| compound | symmetry | system | theory | remark | result |
|---|---|---|---|---|---|
| WMoSe2Te2 | P3m1 | Bi substituting for Se (site 1 of 4), 1 in 16 | rVV10 | doubtful: the moment doesn't fit the electron count, so bands are partly filled on this k-mesh | total spin magnetic moment of the cell 0.664 μB; largest on-site spin moment 0.122 μB |
| triclinic Ga4Al4P5As3 | P1 | neutral gallium vacancy (site 1 of 4), 32-atom simulation cell | r²SCAN+D3(BJ) | doubtful | total spin magnetic moment of the cell 1.071 μB |
| rhombohedral MgZnGe2O6 | R3 | gold substitutional on zinc, sublattice concentration 1/4 | PBE | - | total spin magnetic moment of the cell 1 μB; largest on-site spin moment 0.491 μB |
| α-quartz SiO2 | P3121 | Ga substituting for Si, 1 in 9 | r²SCAN+D3(BJ) | - | total spin magnetic moment of the cell 1 μB; largest on-site spin moment 0.179 μB |
| ZnWO4 | P2/c | N substituting for O (3-fold site), 12.5% N | r²SCAN+D3(BJ)-ATM | - | total spin magnetic moment of the cell 1 μB; largest on-site spin moment 0.628 μB |
| orthorhombic MgZn3O4 | Pmm2 | nitrogen substitutional on oxygen (next to 1 Mg and 3 Zn), sublattice concentration 1/16 | PBE | - | total spin magnetic moment of the cell 0.999 μB; largest on-site spin moment 0.405 μB |
| HfSSe | - | iodine substitutional on sulfur in a sheet, 14.3% I-doped | PBEsol | doubtful | total spin magnetic moment of the cell 0.315 μB; largest on-site spin moment 0.023 μB |
| germanium phosphide | - | silicon substitutional on phosphorus (site 1 of 3) in a sheet, sublattice concentration 1/18 | LDA | - | total spin magnetic moment of the cell 1 μB; largest on-site spin moment 0.177 μB |